Computed values

r2SCAN run on Ca2PdAg [Fm-3m] finished: states at the Fermi level = 0.47 per eV per atom
r2SCAN run on RaLa3Sc4O11(OH) [Pm] finished: volume = 13 Å³ per atom
r2SCAN + SOC run on Sr2(HF2)(PF6)F2 [P-1] finished: valence spin splitting = 0.00 meV, valence spin splitting coefficient α = 0.00 eV Å, conduction spin splitting = 0.00 meV, conduction spin splitting coefficient α = 0.00 eV Å
r2SCAN run on Ti2Ir3In2 [R-3m], 193Ir Mössbauer spectrum finished: mean isomer shift against Ir metal = 0.48 mm/s
r2SCAN run on Ag2MgBa [Pmmn] finished: plasma frequency = 4.14 eV, rms Fermi velocity = 5.83 ×10⁵ m/s, resistivity times mean free path = 18.2 ×10⁻¹⁶ Ω m², lowest plasma frequency = 2.13 eV, highest plasma frequency = 5.07 eV, resistivity times mean free path along best axis = 12.8 ×10⁻¹⁶ Ω m²
r2SCAN run on delta-molybdenum mononitride [P6_3mc] finished: interband ε2 (3 eV) = 17, interband ε2 (5 eV) = 10
r2SCAN+rVV10 run on PrH2Br [R-3m] finished: energy of formation = -1.2 eV per atom
r2SCAN run on La2Ge [P-62m] finished: magnetisation = 0.25 T, spin polarisation at Fermi level = 77 %